Compound & Case & Functional & Remark & log10 of the first-order rate constant for reaction of the adsorbed species, in s⁻¹, at 250 °C \\
\hline
amorphous Al2O3 with 7.2 OH groups per square nanometer and the Mo(C6H6) adsorbate left when Mo(C6H6)2 reacts and C6H6 leaves & reaction Mo(C6H6)* + H2 → MoH(C6H6)* + H* (with that H on an atom that held the fragment), 1.11 nm² surface unit cell, gas-phase pressure of 10 Pa & transition-state theory on optB88-vdW//r²SCAN+rVV10 & not checked against measurements; a lower path may exist; one patch of a glass that a learned potential made; the precursor's own reaction is doubtful; the saddle may be that of another motion; the slab has a lower form; with estimated vibrations & -6.0 \\